DFT results

YPO4 in Cmcm by r²SCAN → electron density of states mass 11 m_e, effective density of conduction states at 300 K 8.7e+20 per cm³, distance to the next conduction band 0.00 eV, hole mass 2.8 m_e, hole density of states mass 4.1 m_e, effective density of valence states at 300 K 2.1e+20 per cm³
CdCu₂GeTe₃S in Cm, No. 8 by r2SCAN+rVV10 → electron density of states mass 0.23 m_e, effective density of conduction states at 300 K 2.8e+18 per cm³, distance to the next conduction band 1.36 eV, hole mass 0.37 m_e, hole density of states mass 0.65 m_e, effective density of valence states at 300 K 1.3e+19 per cm³